DFT results

With PET-OMat-S (machine-learned potential), we obtain for V₂AgO₆ (P1̄) a bulk modulus of 41 GPa.
With HSE06, we obtain for MnAl₂TiO₆ (R3) (remark: not the ground state) a bulk modulus of 216 GPa.
With MACE-MPA-0 (machine-learned potential), we obtain for Cu₄Al₃Sn₃ (P3m1) a bulk modulus of 74 GPa.
Calculations on Ir₇Ag (Fmm2) with PET-OMat-S (machine-learned potential) yield a bulk modulus of 294 GPa.
With PET-MAD-S 1.6 (machine-learned potential), we obtain for MgSiCl₆ (R3̄) a bulk modulus of 36 GPa.
Calculations on Ba₄Zn₆TlInSn₈ (I4̄2m) with PET-OMat-S (machine-learned potential) yield a bulk modulus of 40 GPa.
With PET-OMat-S (machine-learned potential), we obtain for Cr2Mn4Al3 (P-3m1) a bulk modulus of 148 GPa.
Calculations on MgAlInHfO6 (R3) with r2SCAN yield a bulk modulus of 190 GPa.